Computed values

r2SCAN+rVV10 predicts that a free-standing HfO<sub>2</sub> slab (parent phase: polar orthorhombic Pca21, orientation: (011), cation layers: 8) (polar axis c, with 4 H2O taken up on each face and 1 × (H⁺ taken off on the positive face and H⁺ added on the negative face) per 37 Å² cell) (remark: not checked against measurements) has a mean Bader charge of H2O bound to no cations (at the polarization's positive face) of 0.00 e, a mean bond length ⟨d⟩ between H<sub>2</sub>O and its 1 cation neighbour on the face with positive bound charge of 2.15 Å and a mean net charge from Bader analysis of H<sub>2</sub>O with 1 cation neighbour on the polarisation's positive face of 0.01 e.
optB88-vdW//rev-vdW-DF2 predicts that CHCHCHCCH(ads) → CHCHCH(ads) + CHC(ads) on RhSi(011) with Si termination, MnP structure type, axes b < a < c (remark: the same calculation in rev-vdW-DF2 missed its lab check) has an E<sub>TS</sub> − E<sub>IS</sub>, with the adsorbed reactant as initial state of 1.34 eV.
r2SCAN ΔSCF on r2SCAN+rVV10 geometries predicts that a C atom (bonded to H and 2 N; C-N 1.32 to 1.34 Å) of intact adsorbed 1,2,4-triazole on bare TiN (100) substrate (coverage 0.86 per nm²) (remark: not checked against measurements) has an initial-state part of the C 1s shift (relative to C bonded to H and 2 N in gaseous triazole, 1.32 and 1.34 Å from its heavy neighbours, after adding the adsorbate-free surface's work function) of 0.42 eV.
HSE06 on r2SCAN geometries gives a Ga atom (bonded to 4 O; 3.50 Å from the defect) at an O vacancy (charge +2; the missing O was bonded to 1 In and 2 Ga; nearest metals Ga at 1.9 Å, Ga at 2.2 Å, In at 2.7 Å, Ga at 3.2 Å and Zn at 3.5 Å) in underdense amorphous InGaZnO<sub>4</sub> of density 5.24 g/cm³ (remark: such values missed their lab check; a learned potential made the glass; the sign means little, as η is near 1) a NQCC C_Q for Ga-71 of -27.6 MHz.
r2SCAN-D4//ωB97X-D3(BJ) predicts that the vapor-phase elimination of atomic F from ZrF<sub>2</sub>Cl to give ZrFCl (remark: not checked against measurements) has a BDE(0 K) of 6.89 eV.
r2SCAN on r2SCAN+rVV10 geometries predicts that a surface Al atom (bonded to F and 3 O; 1.6 Å below the adsorbate-free surface's top heavy atom) beside intact adsorbed AlMe3 on Al<sub>2</sub>O<sub>3</sub> (amorphous, 7.2 surface F per nm²) (coverage 0.90 per nm²) (remark: one small patch, and a learned potential made the glass; the surface is metastable, as it has a lower form; partly dissociated, with a bond stretched by over 18%; at best metastable, as a reacted form is lower; a bond of the surface opens) has a Bader effective charge of aluminum in the ground state of 2.49 e and a Bader charge on Al in the core-hole state, including the charge of the hole of 2.96 e.
transition-state theory on r2SCAN+rVV10 gives the reaction SiMe2(NMe2)2 → C6H17N2Si* + H* (by C-H scission; SiMe2(NMe2)2 = bis(dimethylamino)dimethylsilane) on bare W(110) (1.13 nm² cell, gas at 10 Pa) (remark: this method missed its lab check on sticking probabilities; assumes that the H is carried off; with estimated vibrations) a log10 of net reaction events per site per second at 150 °C, disregarding competing reactions of 4.3, a log10 of net reaction events per site per second at 250 °C, disregarding competing reactions of 4.3, a log10 of net reaction events per site per second at 350 °C, disregarding competing reactions of 4.2 and a log10 of net reaction events per site per second at 450 °C, disregarding competing reactions of 4.2.
rev-vdW-DF2 gives V3P in P42/n (remark: not checked against measurements) a formation free energy at 200 °C with harmonic phonons, referenced to solid V and black phosphorus of -0.633 eV/atom, a formation free energy at 300 °C with harmonic phonons, referenced to solid V and black phosphorus of -0.625 eV/atom and a formation free energy at 400 °C with harmonic phonons, referenced to solid V and black phosphorus of -0.618 eV/atom.